First-principles data

* Hf₂V₂CN₃ [#12], +3% biaxial strain in the (100) plane, other dimensions held: r2SCAN electronic density of states near the Fermi level (within about 0.2 eV) 0.555 states/eV per atom, energy relative to the unstrained structure 35.28 meV atom⁻¹, mean in-plane stress (negative in compression) 16.80 GPa
* LaYOsMg [#216]: PBE electronic density of states near the Fermi level (within about 0.2 eV) 0.743 states/eV per atom, ⟨vF⟩ 4.220 10⁵ m/s, VRH shear modulus G 18.11 GPa, Young's modulus (Voigt–Reuss–Hill average) 50.23 GPa, elastic modulus C11 104.1 GPa, elastic modulus C12 58.99 GPa
* Co2Sn [P63/mmc], at 6 GPa: LDA electronic density of states near the Fermi level (within about 0.2 eV) 1.735 states/eV per atom, electron spin polarization in an energy window around EF -54.08 %, largest local spin magnetic moment μ_spin 0.834 μB
* ordered Hf₀.₂Ti₀.₈N [#87], -4.5% biaxial strain in the (100) plane: rSCAN electronic density of states near the Fermi level (within about 0.2 eV) 0.389 states/eV per atom